1. WTiS2Se2 (P-6m2): r²SCAN+D3(BJ) density of states within about 0.2 eV of the Fermi energy 0.414 states/eV per atom
2. intermetallic Mg<sub>4</sub>Ce<sub>2</sub>PtCu (Amm2), +1.12% shear, axes [100] and [010]: mBEEF density of states within about 0.2 eV of the Fermi energy 0.765 states/eV per atom, spin polarization near the Fermi level 38.67 %, largest local magnetic moment (spin contribution) 1.053 μ_B
3. InGeBi (Cm): PBEsol density of states within about 0.2 eV of the Fermi energy 0.460 states/eV per atom
4. ordered TiBr<sub>2.5</sub>Cl<sub>0.5</sub> (Amm2), using the Zr<sub>2</sub>Br<sub>5</sub>Cl cell parameters: PBEsol density of states within about 0.2 eV of the Fermi energy 1.047 states/eV per atom, spin polarization near the Fermi level 84.48 %, largest local magnetic moment (spin contribution) 0.529 μ_B
5. intermetallic TiFeNiAl (F-43m): WC density of states within about 0.2 eV of the Fermi energy 0.740 states/eV per atom, average Fermi velocity 2.793 10⁵ m/s, spin polarization near the Fermi level 3.58 %
6. intermetallic MgIrLi<sub>2</sub> (P4/mmm): optB86b-vdW (remark: doubtful) density of states within about 0.2 eV of the Fermi energy 0.456 states/eV per atom, average Fermi velocity 5.525 10⁵ m/s
7. Al<sub>2</sub>Ir<sub>2</sub>FeMnNb<sub>2</sub> (P-4m2): r²SCAN density of states within about 0.2 eV of the Fermi energy 0.183 states/eV per atom, spin polarization near the Fermi level 75.58 %, Voigt–Reuss–Hill shear modulus 108.6 GPa, Young's modulus (Voigt–Reuss–Hill average) 281.0 GPa, elastic stiffness coefficient c<sub>11</sub> 381.6 GPa, elastic stiffness coefficient c<sub>12</sub> 134.6 GPa
8. intermetallic NiAg<sub>2</sub>Cu<sub>2</sub>Al<sub>5</sub> (Cm): HSE03 density of states within about 0.2 eV of the Fermi energy 0.210 states/eV per atom